formula  symmetry  case  functional  remark  result
adsorbed Ru monomer at a type-B step (triangular microfacet) on Ag(111)  -  -  transition-state theory on PBEsol with r²SCAN+rVV10's prefactor  the same calculation in r2SCAN+rVV10 missed its lab check on barriers; the adatom is metastable, as it's lower once it enters or rearranges the surface  Γ_edge per path for hops along the step foot at 25 °C 8000 s⁻¹; Γ_edge per path for hops along the step foot at 100 °C 400000 s⁻¹; Γ_edge per path for hops along the step foot at 250 °C 3.4e+07 s⁻¹; Γ_edge per path for hops along the step foot at 400 °C 4.1e+08 s⁻¹
Ru(0001), with a full layer of H in fcc hollows  -  C atom (in C16H40N4Ta, which has no bond to the surface; bonded to 3 H and C; one of 9 alike) of reacted Ta(NtBu)(NEt2)3 (turned into C16H40N4Ta (with H from the slab, with no bond to the surface)), coverage 0.63 per nm²  r²SCAN+rVV10  other products may be lower  d(C–H) 1.09 Å; length of the C–C bond 1.51 Å; vertical position with respect to the top non-H surface atom prior to adsorption 3.9 Å
Al-site Ta at the [1-10] symmetric tilt Σ3 (112) grain boundary in CsCl-type IrAl  -  Γ = 1/0.88 atoms/nm²  DFT (r2SCAN)  not checked against measurements  change in Griffith work of interfacial separation per solute atom (Rice-Wang, negative if embrittling), solute kept at the site where cleavage finds it 0.24 eV; change in ideal work of separation per area, solute remaining where cleavage leaves it 0.04 J/m^2; free-surface segregation energy ΔE_seg^FS in IrAl, relative to the solute on a substitutional bulk site, with the solute where cleavage leaves it (negative = segregation favored) -0.71 eV
a single W adatom on Cu(111) with Ge in a quarter of its top layer  -  -  transition-state theory on r²SCAN+rVV10  not checked against measurements; the adatom is metastable, as it's lower once it enters or rearranges the surface; functionals disagree on its spin; the added element's arrangement is assumed; the prefactor is assumed, and may be tenfold off; only a scale, as the barrier is under 3 kT  adatom hop rate per path along the easy diffusion direction at 100 °C 4.9e+11 s⁻¹; adatom hop rate per path along the easy diffusion direction at 250 °C 1.5e+12 s⁻¹; adatom hop rate per path along the easy diffusion direction at 400 °C 3e+12 s⁻¹
LiF(100) surface  -  ligand transfer F* + Ti(NMe2)4 → NMe2* + TiF(NMe2)3, which hands NMe2 to a top Li atom (originally bonded to 5 F), surface area of 1.18 nm² per cell  r²SCAN+rVV10  -  ZPE correction to E_ads before reaction -0.01 eV; ZPE correction to the reaction energy (separated reactants → separated products) -0.03 eV
a bilayer of ZrSSe (Se-Zr-S from the bottom) on ZrSe2 in AbC BcA stacking  -  sites lettered from the bottom, anions in capitals, strained to a common lattice  HSE06 on r²SCAN+rVV10 geometries  not checked against measurements  valence-band maximum (VBM) at Γ vs. vacuum above the slab -6.030 eV; VBM weight on layer 1 from the bottom 99 %; VBM weight on layer 2 from the bottom 1 %; CBM at M vs. vacuum (top surface) -5.024 eV; CBM weight on layer 1 from the bottom 60 %; CBM weight on layer 2 from the bottom 40 %
CaAg2  Imma, orthorhombic  J ∥ [1-11] on (110), single crystal, Fuchs-Sondheimer-type diffuse surfaces with p = 0  r²SCAN + a Boltzmann size-effect model  not checked against measurements; its bulk resistivity comes from a calculation that missed its lab check  resistivity of a 5 nm wide square wire at 295 K 43.3 micro-ohm cm; resistivity of a 10 nm wide square wire at 295 K 25.8 micro-ohm cm; resistivity of a 20 nm wide square wire at 295 K 16.9 micro-ohm cm
diamond-cubic Ge  Fd-3m  Bi on Ge's site next to P on Ge's site, at the measured lattice, charge +1, spin 1/2, about Cs symmetry, nucleus: Ge with 4 Ge at 2.44 to 2.45 Å, 8.35 Å from the atom with the most spin, mean of 2 alike  PBEsol on HSE06 geometries  this charge is never the stable one  atomic spin population (Voronoi partitioning) 0.017 electrons
P substituting for Mo at the coincidence interface of tetragonal MoSi2(110) with bilayer graphene  -  one solute per 0.71 nm² of interface, 4:13 surface-cell match, rotation angle 13.9°, graphene under 2.1% and 1.8% in-plane strain  rev-vdW-DF2  the same calculation in r2SCAN missed its lab check; an idealized interface, with no sites tried inside the graphene  Rice-Wang embrittlement energy per solute atom, signed negative for embrittlers and positive for cohesion enhancers, solute ending up on the MoSi2 fracture surface -0.16 eV
GaN  -  Fe–Li defect pair (Fe_Ga–Li_i), charge +1, spin 5/2, about Cs symmetry, nucleus: Ga with 4 N at 1.94 to 1.95 Å, 3.19 Å from the atom with the most spin, mean of 2 alike, the higher in isotropic coupling's size of 2 such  hybrid DFT (HSE06)  the isotropic part lacks core polarization  isotropic hf interaction constant a of ⁶⁹Ga 6.21 MHz; axial hyperfine coupling constant b of ⁶⁹Ga (with A∥ = a + 2b) 0.98 MHz
Si  -  Au–Ga defect pair (AuSi–GaSi), q = -2  DFT (r2SCAN)  such values missed their lab check; one k-point can split like atoms by about 0.3 eV; the frozen core may make Si's shifts 10 to 20% too large  Si 2p binding-energy shift from the defect-free crystal in the initial-state approximation (average of 3 atoms 2.9 Å from the defect center) -1.08 eV; Si 2p binding-energy shift from the defect-free crystal in the initial-state approximation (average of 2 atoms 3.0 Å from the defect center) -0.76 eV; Si 2p EB(defective) − EB(pristine) in the initial-state picture for an atom 3.1 Å from the defect centre -0.81 eV; Si 2p binding-energy shift from the defect-free crystal in the initial-state approximation (average of 2 atoms 4.0 Å from the defect center) -0.70 eV; Si 2p binding-energy shift from the defect-free crystal in the initial-state approximation (average of 2 atoms 4.1 Å from the defect center) -0.55 eV; Si 2p binding-energy shift from the defect-free crystal in the initial-state approximation (average of 3 atoms 4.7 Å from the defect center) -0.51 eV
MgO  -  Na–H defect pair (Na_Mg–H_i), charge -1, spin 1/2, about C3v symmetry, nucleus: Mg with 1 H at 1.86 Å and 6 O at 2.09 to 2.19 Å, 1.86 Å from the atom with the most spin, mean of 3 alike  DD-PBE0 on HSE06 geometries  this charge is never the stable one; the sign means little, as η is near 1  magnesium-25 quadrupole coupling constant eQV_zz/h -1.45 MHz
cation-deficient wurtzite Al0.75Sc0.25N with 2.08% of cation sites vacant to compensate O on 6.25% of anion sites  -  (0001)-oriented film at +1% epitaxial strain, biaxial, one Al35Sc12N45O3 special quasirandom structure, uniform switching through the hexagonal layered (h-BN-type) phase  r²SCAN+rVV10  -  Ps = ΔP/2 along the c axis 107.0 μC/cm2; mean anion displacement relative to the cations 1.024 Å; effective anion charge averaged over the switching path -2.96 e
AlN  -  Hf–O defect pair (HfAl–ON), Cs-symmetric defect, net charge 0  HSE06 at r²SCAN's lattice  -  interatomic distance d_O–Al from the defect O, averaged over 2 adjacent Al atoms 1.791 Å
anatase TiO2  -  substitutional Cu impurity at the Ti site (CuTi), total spin moment of 5 μB in the +2 charge state and 4 μB in the +1 charge state  DD-r²SCAN  the same atoms are lower as another defect; the host also self-traps holes; such values missed their lab check  vertical valence-band-to-defect transition energy, initial charge +2 1.97 eV
amorphous gallium-zinc oxide (2:1 Ga:Zn)  -  Ga atom (bonded to 4 O; 3.10 Å from the defect) at interstitial H (charge -1; as H on metal; nearest metals Ga at 1.6 Å, Zn at 1.8 Å, Ga at 3.0 Å, Ga at 3.1 Å and Ga at 3.2 Å)  LAK on r²SCAN geometries  such values missed their lab check; a learned potential made the glass; usually not the lowest form at this charge; includes a lasting rearrangement of the glass  ⁷¹Ga C_Q -22.7 MHz
amorphous InGaZnO_x (In/Ga/Zn molar ratio 1/1/2)  -  O atom (bonded to 2 In and 2 Zn; 3.95 Å from the defect) at an O vacancy holding one H (charge -1; as H on metal; the missing O was bonded to 2 In and 2 Zn; nearest metals Zn at 1.7 Å, Zn at 2.0 Å, In at 2.1 Å, In at 2.1 Å and In at 3.1 Å)  DFT (r2SCAN)  not checked against measurements; a learned potential made the glass; it may ionize in a larger cell; metals trap two of the electrons, and in HSE06 such forms are almost never as stable as charge +1; without the cell's charged background, about 0.2 eV higher per unit of positive charge; with the core hole its sign may differ  initial-state O 1s binding energy relative to the average for oxygen in the defect-free film -0.49 eV; change in the atom's initial-state O 1s binding energy on introducing the defect -0.08 eV
unpassivated (0001) face of hexagonal La2O3  -  ordered monolayer of the thiol C8H18S (R-SH → RS* + H*, R = octyl, H* on a surface anion), Γ = 3.74 molecules nm⁻², 2/cell  rev-vdW-DF2  not checked against measurements; includes a rearrangement of the surface  energy of reaction per attached molecule starting from the unfunctionalised substrate and the gas (negative if downhill) -1.91 eV; area-normalized reaction energy with respect to the uncoated substrate and the vapor (negative values favorable) -7.2 eV/nm²
SiHCl3 adsorbed on Si-terminated MnP-type RhSi(011) (axes b < a < c) precovered with 3.8 PF3 per nm²  -  in-plane cell area 1.58 nm²  rev-vdW-DF2  -  total net Bader charge summed over the adsorbate atoms 0.02 e; adsorbate-induced work function change -0.19 eV; highest harmonic vibrational frequency of the adsorbate 2236 1/cm
O atom on the mixed Al/Co-terminated CoAl(110) surface bearing 6.6 CO/nm²  -  in-plane cell area 0.91 nm²  rev-vdW-DF2  this method missed its lab check on clean surfaces  formation energy w.r.t. H2O(g) + H2(g) -1.05 eV; coverage-induced change in adsorption energy from the clean surface (positive if weaker) -0.28 eV
gas-phase dissociative ionization e⁻ + PGMEA → CH3OCH2CH(O)CH3 + CH3CO⁺ + 2 e⁻  -  parent molecule: 1-methoxy-2-propyl acetate  CCSD(T)//ωB97X-D3(BJ)  -  thermochemical reaction threshold ΔE(0 K) 11.24 eV
Fe  Im-3m  cleavage through a sheet of Sn on Fe sites in the (100) plane, 3.22 Sn per nm² or 1 per 4 primitive cells of the plane, neutral cell, cut between atomic planes 1.39 Å apart  RPBE on rescaled PBEsol geometries  not checked against measurements  change in rigid work of separation per Sn atom relative to the pure crystal -1.66 eV; rigid-block cohesive strength estimated at the separation of maximum traction in PBEsol 24.3 GPa; relative change in peak traction with respect to the pure crystal, estimated at the PBEsol peak opening -19.5 %
GaAs  -  Zn–vacancy defect pair (ZnGa–VGa), total spin moment of 2 μB in the 0 charge state and 1 μB in the -1 charge state  DFT (r2SCAN)  the same atoms are lower as another defect; it has rearranged away from the named sites; the spin is unsure; such energies were too low in their lab check  Eem^vert (e⁻ capture, initial q = 0) 0.12 eV; vertical valence-band-to-defect transition energy, initial charge 0 0.84 eV
In3AlAs4  P-43m  Rh on Al's site, an ordered alloy  hybrid DFT (HSE06)  -  lowest stable charge state q -1 e
HfO2/SiO2/Si(110)  -  O atom (bonded to 2 Hf at 1.89 to 2.06 Å with an angle of 132°; 3.4 Å from the defect's centre; 3.2 Å into the amorphous HfO2 from the SiO2/HfO2 interface nearest the channel's lower face) at interstitial H (charge -1; 3.7 Å into the amorphous HfO2 from the SiO2/HfO2 interface nearest the channel's lower face) in a stack  HSE06 ΔSCF  atoms' shifts narrowly missed their lab check; one small model of the interface; includes a wider rearrangement of the stack  ΔBE (O 1s, same atom, with defect minus without) -0.08 eV
the gas-phase dissociation NbO(OH)(OiPr)2⁻ → Nb(OH)(OiPr)2⁻ + O  -  -  ωB97M-V//ωB97X-D3(BJ)  not checked against measurements  ΔE of dissociation at 0 K 7.51 eV
amorphous In-Zn oxide (In:Zn = 1:2)  -  O atom (of a hydroxyl; neighbours Zn at 1.99 Å (which has 4 O), Zn at 2.03 Å (4 O), Zn at 2.12 Å (6 O); H at 0.986 Å; 0.99 Å from the defect) at interstitial H (charge +1; as a hydroxyl; nearest metals Zn at 2.3 Å, Zn at 2.4 Å, In at 2.5 Å, Zn at 2.5 Å and Zn at 2.6 Å), 1 eV broadening, energy scale calibrated to ZnO's measured peak  r²SCAN with half a core hole  such values missed their lab check; a learned potential made the glass  oxygen K-edge XAS onset (0.25 Mb cross-section threshold) 533.76 eV; center of gravity of the O K-edge absorption from 528 to 548 eV 540.28 eV; energy of the sole O K-edge XANES peak 539.6 eV
a-InGaZnO4 surface at a coverage of 6.9 OH/nm²  -  band of the O-H stretch of weakly hydrogen-bonded OH bonded to two Zn (one mode per cell) at the reacting site after the step O-H* + O-MoO2Cl* → (O)2MoO2* + HCl (earlier: MoO2Cl2 binds at O-H and loses Cl as HCl), in-plane cell area of 1.2 nm²  DFT-PBEsol  not checked against measurements; one small patch, and a learned potential made the glass; the product may have lower forms; rough, from few k-points  in-plane IR intensity per cell (x + y) 130 km/mol
amorphous InGaZnO_x (In/Ga/Zn molar ratio 5/1/6)  -  Zn atom (bonded to 4 O and 1 H; to 4 O without the defect; 2.07 Å from the defect) at an O vacancy holding one H (charge -1; as H on metal; the missing O was bonded to 4 Zn; nearest metals Zn at 1.8 Å, Zn at 1.9 Å, Zn at 2.1 Å, Zn at 2.1 Å and Ga at 3.5 Å)  HSE06 on r²SCAN geometries  such values missed their lab check; a learned potential made the glass; it may ionize in a larger cell; metals trap two of the electrons, and in HSE06 such forms are almost never as stable as charge +1  zinc-67 quadrupolar coupling C_Q 22.3 MHz
H_i near the o-HfO2(100)/a-SiO2 interface  -  z = 2.8 Å into a-SiO2 (z = 0 at interface 2), nearest bonded atoms 1 O at q = +1, 1 Hf and 1 Si at q = -1  HISS  one site in one model; one charge is only metastable; its depth differs with its charge; the same calculation in HSE06 missed its lab check  ε(+1/0) − E_VBM (orthorhombic HfO2) 6.98 eV
H-covered Si(001)-2×1, strained by +3.0% in its plane  -  neutral N atom on Si's site, 2.51 nm² cell  RPBE//r²SCAN+rVV10  r2SCAN+rVV10 missed its lab check; includes a rearrangement of the surface; the dopant has lost some of that site's bonds  segregation energy from the ninth to the second atomic layer, negative if favourable -1.00 eV; ΔE(9→3) between dimer rows, negative when favorable 0.22 eV; segregation energy from the ninth to the sixth atomic layer, negative if favourable -0.12 eV
formation of Ru(CO)3* and CH2C(CH)CH2* from Ru(CH2C(CH)CH2)(CO)3* on RuAl(110) terminated by both Al and Ru atoms  -  -  optB88-vdW//rev-vdW-DF2  this method puts whole depositions too far uphill; a ligand is bound by another atom than usual  reaction energy for separately adsorbed reactants and products 0.39 eV